Calculations on an O atom (bonded to 4 In; 3.53 Å from the defect) at an O vacancy (charge 0; the missing O was bonded to 2 In and 1 Ga; nearest metals In at 1.7 Å, In at 1.9 Å, Ga at 2.6 Å, Ga at 3.1 Å and Ga at 3.4 Å) in amorphous In-Ga-Zn oxide (In:Ga:Zn = 3:2:1) with HSE06 on r2SCAN geometries (remark: such values missed their lab check; a learned potential made the glass) yield a ¹⁷O quadrupole coupling C_Q (eQV_zz/h) of 2.08 MHz.
With LAK on r2SCAN geometries, we obtain for an O atom (bonded to 1 In and 2 Zn; 3.89 Å from the defect) at interstitial H (charge -1; as H on metal; nearest metals Zn at 1.6 Å, In at 1.9 Å, In at 3.1 Å, In at 3.3 Å and Zn at 3.5 Å) in amorphous phase of In-Ga-Zn-O with 2:1:3 cation stoichiometry (remark: such values missed their lab check; a learned potential made the glass; usually not the lowest form at this charge) a ¹⁷O quadrupole coupling C_Q (eQV_zz/h) of 3.42 MHz.
Calculations on an O atom (bonded to 1 Ga and 3 Zn; to 4 Zn without the defect; 2.40 Å from the defect) at an O vacancy (charge +2; the missing O was bonded to 2 Ga and 2 Zn; nearest metals Ga at 1.9 Å, Zn at 2.2 Å, Zn at 2.3 Å, Ga at 3.3 Å and Zn at 3.6 Å) in amorphous ternary oxide containing gallium and zinc in a mole ratio of 1 to 1 with LAK on r2SCAN geometries (remark: such values missed their lab check; a learned potential made the glass; includes a lasting rearrangement of the glass) yield a ¹⁷O quadrupole coupling C_Q (eQV_zz/h) of -4.50 MHz.